Computed values

RPBE on rescaled rev-vdW-DF2 geometries run on subsurface interstitial F under the Pd(111) surface, the most weakly bound atom of an adsorbed layer of 10.1 F atoms/nm² (6 per cell), with the others left on the surface, most stable site up to 2.15 Å deep (remark: the same calculation in rev-vdW-DF2 missed its lab check on pure metals; a host atom moved far off its site; metastable, as a structure with a displaced host atom lies lower; reference state: metastable, as a structure with a displaced host atom lies lower) finished: relative energy vs. surface F = 0.39 eV
BEEF-vdW on rescaled rev-vdW-DF2 geometries run on RuSi(110) (CsCl type) with mixed Ru/Si termination and subsurface interstitial F, weakest-bound F at 9.6 atoms/nm² (7/cell), most stable site at 2.15–4.3 Å depth, others still adsorbed (remark: the same calculation in rev-vdW-DF2 missed its lab check on pure metals; reference state: metastable, as a structure with another adatom moved lies lower) finished: relative energy vs. surface F = 3.62 eV
BEEF-vdW on rescaled rev-vdW-DF2 geometries run on Al-terminated θ-CuAl2(001) with subsurface interstitial F, F areal density 1.4 nm⁻², energetically preferred site between 2.15 and 5 Å deep (remark: the same calculation in rev-vdW-DF2 missed its lab check on pure metals; reference state: not fully relaxed) finished: relative energy vs. surface F = 1.49 eV